DFT results

A F interstitial defect adjacent to Si on the C site (F_i–Si_C) in 4H-carborundum (4H polytype, charge 0, spin 1/2, on the hexagonal site of C, about Cs symmetry, nucleus: Si with 3 C at 1.84 to 1.86 Å and 1 Si at 2.24 Å, 2.24 Å from the atom with the most spin) was studied in r2SCAN on HSE06 geometries (remark: this charge is never the stable one; the isotropic part lacks core polarization), where its isotropic hyperfine constant a(²⁹Si) equals -111 MHz and its anisotropic ²⁹Si hyperfine constant b (A∥ = a + 2b) equals -35.3 MHz. Within DD-RSH-CAM, interstitial Fe in MgZn7Se8 in F-43m (an ordered alloy) (remark: a lower state may be missing; this method missed its lab check on levels) is found to have a photoluminescence linewidth at 300 K for recombination of a valence-band hole with the defect in charge state +1 of 0.46 eV.